{"formula": "Zr2AuAl2", "sg": "C2/m", "case": "Cd substituting for Au, 1 in 6", "xc": "SevenNet-0 (machine-learned potential)", "substitution energy [eV]": 1.4}
{"formula": "Zr₂NiZn₃ intermetallic", "sg": "P6₃/mmc", "case": "W substituting for Zr (WZr), 1/12 substitution", "xc": "HSE06 hybrid DFT", "substitution energy [eV]": 1.6}
{"formula": "TiPt₁₂Sn₃ intermetallic", "sg": "P4/mmm", "case": "Ga substituting for Sn (GaSn) (site 1 of 2), 1/6 substitution", "xc": "r2SCAN meta-GGA", "substitution energy [eV]": -0.4}
{"formula": "Sr₂TeI₂", "sg": "P3̄m1", "case": "Se substituting for Te (SeTe), 1/7 substitution", "xc": "r2SCAN meta-GGA", "remark": "doubtful: it includes the strain energy of another functional's geometry", "substitution energy [eV]": -0.5}
{"formula": "Ti₆Ga₂P (titanium gallium phosphide)", "sg": "P6̄2m", "case": "Ge substituting for Ga (GeGa), 1/6 substitution", "xc": "optB86b-vdW", "remark": "doubtful: it includes the strain energy of another functional's geometry", "substitution energy [eV]": -0.9}
{"formula": "MgCd₃Hg₂S₆ (magnesium cadmium mercury sulfide)", "sg": "Cm", "case": "Ga substituting for Hg (GaHg) (site 1 of 2), 1/6 substitution", "xc": "MACE-MPA-0 (machine-learned potential)", "substitution energy [eV]": -1.1}
{"formula": "Ba₂CdPoO₆", "sg": "Fm3̄m", "case": "P substituting for Po (PPo), 1/4 substitution", "xc": "DFT (PBEsol)", "substitution energy [eV]": -3.0}
{"formula": "Y₃GeTe₂", "sg": "C2/m", "case": "Sc substituting for Y (ScY) (site 2 of 2), 1/18 substitution", "xc": "DFT (PBEsol)", "substitution energy [eV]": 0.5}
{"formula": "IrSn₂ intermetallic", "sg": "Fm3̄m", "case": "W substituting for Sn (WSn), 1/16 substitution", "xc": "PET-OMAD-S (machine-learned potential)", "substitution energy [eV]": 0.9}
{"formula": "tetragonal lead(II) titanate", "case": "Sb substituting for Pb (SbPb), 1/8 substitution", "xc": "DFT (PBEsol)", "substitution energy [eV]": 1.1}
{"formula": "Ir₃Si (iridium silicide)", "sg": "I4/mcm", "case": "Bi substituting for Si (BiSi), 1/8 substitution", "xc": "r2SCAN meta-GGA", "substitution energy [eV]": 4.2}
{"formula": "Li₂NiO₆I", "sg": "R3", "case": "Pt substituting for Ni (PtNi), 1/4 substitution", "xc": "vdW-DF2", "remark": "doubtful: it includes the strain energy of another functional's geometry", "substitution energy [eV]": 0.2}
{"formula": "G-phase MnAl₁₂", "case": "Bi substituting for Mn (BiMn), 1/4 substitution", "xc": "rev-vdW-DF2", "remark": "doubtful: it includes the strain energy of another functional's geometry", "substitution energy [eV]": 4.7}
{"formula": "InGa₃Se₃S", "case": "Si substituting for Ga (SiGa) (next to 1 In, 1 S and 2 Se) in a sheet, 1/12 substitution", "xc": "MACE-MPA-0 (machine-learned potential)", "substitution energy [eV]": 0.7}
{"formula": "ScRh4", "sg": "C2/m", "case": "La substituting for Sc, 1 in 6", "xc": "SevenNet-0 (machine-learned potential)", "substitution energy [eV]": 1.3}
{"formula": "gallium(III) antimonide-I", "case": "C substituting for Ga (CGa), 1/16 substitution", "xc": "HSE06 hybrid DFT", "remark": "doubtful: it includes the strain energy of another functional's geometry", "substitution energy [eV]": 4.7}
{"formula": "PtAg₃ intermetallic", "sg": "P6̄m2", "case": "Ni substituting for Pt (NiPt), 1/9 substitution", "xc": "PET-OMat-S (machine-learned potential)", "substitution energy [eV]": 0.7}
{"formula": "Sc5Ge2Te2", "sg": "Cmce", "case": "Si substituting for Ge, 1 in 8", "xc": "DFT (PBEsol)", "substitution energy [eV]": 0.1}
{"formula": "WCl₃Br", "sg": "C2/m", "case": "I substituting for Br (IBr), 1/6 substitution", "xc": "HSE06+D3(BJ)", "substitution energy [eV]": 0.4}
{"formula": "MgIn₂ intermetallic", "sg": "I4/mmm", "case": "Ag substituting for Mg (AgMg), 1/9 substitution", "xc": "DFT (PBEsol)", "substitution energy [eV]": 0.2}
{"formula": "Hf₃AlN (hafnium aluminum nitride)", "sg": "Cmcm", "case": "Se substituting for N (SeN), 1/6 substitution", "xc": "DFT (PBEsol)", "substitution energy [eV]": 3.2}
{"formula": "ordered In₀.₅Al₀.₅Bi", "sg": "I4̄2d", "case": "Sn substituting for In (SnIn), 1/8 substitution", "xc": "DFT (PBEsol)", "substitution energy [eV]": 0.3}
{"formula": "MgHfZn₂ intermetallic", "sg": "Fm3̄m", "case": "Au substituting for Zn (AuZn), 1/16 substitution", "xc": "GAM", "remark": "doubtful: it includes the strain energy of another functional's geometry", "substitution energy [eV]": -0.5}
{"formula": "NbRhNi4", "sg": "F-43m", "case": "Ta substituting for Nb, 1 in 4", "xc": "DFT (PBEsol)", "substitution energy [eV]": -0.2}
{"formula": "Pd₂Sn₄Sb (palladium tin antimonide)", "sg": "R3̄m", "case": "Cu substituting for Pd (CuPd), 1/8 substitution", "xc": "DFT (PBEsol)", "substitution energy [eV]": 1.1}
{"formula": "HfPtSi", "sg": "Pnma", "case": "Ge substituting for Si, 1 in 8", "xc": "HSE06 hybrid DFT", "substitution energy [eV]": 0.5}
{"formula": "Zr₆C₂NSe₃", "sg": "C2/m", "case": "I substituting for Se (ISe) (site 1 of 2), 1/9 substitution", "xc": "DFT-LDA", "remark": "doubtful: it includes the strain energy of another functional's geometry", "substitution energy [eV]": 2.1}
{"formula": "stannite Cu2HgSiTe4", "sg": "I-42m", "case": "Ni substituting for Cu, 1 in 10", "xc": "DFT (PBEsol)", "substitution energy [eV]": 0.4}
{"formula": "MoSTe", "sg": "P3m1", "case": "I substituting for S (IS) (site 1 of 3), 1/12 substitution", "xc": "DFT-LDA", "remark": "doubtful: it includes the strain energy of another functional's geometry", "substitution energy [eV]": 1.5}
{"formula": "Sc₄PdGa₃ intermetallic", "sg": "Pmm2", "case": "Ta substituting for Sc (TaSc) (next to 7 Ga), 1/16 substitution", "xc": "DFT (PBEsol)", "substitution energy [eV]": 1.3}
{"formula": "Hf₂TiPt₂Ni₂As₄", "sg": "Pm", "case": "Co substituting for Ni (CoNi) (9-fold site), 1/6 substitution", "xc": "DFT (PBEsol)", "substitution energy [eV]": 0.0}
{"formula": "CrIrGa₂ intermetallic", "sg": "Fm3̄m", "case": "Al substituting for Ga (AlGa), 1/16 substitution", "xc": "r²SCAN+rVV10", "remark": "doubtful: it includes the strain energy of another functional's geometry", "substitution energy [eV]": -0.6}